{"formula": "(100)-oriented orthorhombic Pb4MgS4Se surface", "sg": "Imm2", "case": "thickness t = 6.1 Å", "xc": "HSE", "remark": "doubtful: it includes the strain energy of another functional's geometry", "γ_surf [J m-2]": 0.69}
{"formula": "(11-20)-oriented CuPt-ordered GaInSb2 surface", "sg": "R3m", "case": "thickness t = 4.5 Å", "xc": "GGA-PBEsol", "γ_surf [J m-2]": 0.40}